First-principles data

At the r2SCAN+rVV10 level, a T-phase (P42/nmc) ZrO2 (101) film with 6 layers of metal ions and vacuum on both sides (bare surfaces, (hkl) referred to 3.6 × 3.6 × 5.2 Å, 1 Ce-for-Zr substitution per 45 Å² cell, dopants in the outermost cation layer) (remark: this method missed its lab check) shows a segregation energy of cerium relative to the middle of the film, negative if favourable of -1.003 eV per Ce.